Calculations on Si<sub>4</sub>C<sub>3</sub>Ge [P6<sub>3</sub>mc, No. 186] with DFT (LDA) yield a mean atomic volume of 12.5 Å^3/atom.

Calculations on GaAl<sub>5</sub>P<sub>3</sub>As<sub>3</sub> [P3m1, No. 156] (external pressure of 2 GPa) with DFT-r2SCAN yield a unit cell dimension a of 3.911 Å, a c lattice constant of 19.16 Å, a calculated density of 3.417 g/cc, an avg. NN distance r<sub>NN</sub> of 2.378 Å, a minimum first-shell coordination distance d<sub>min</sub> of Al of 2.351 Å and a maximum first-shell bond length around aluminum of 2.436 Å.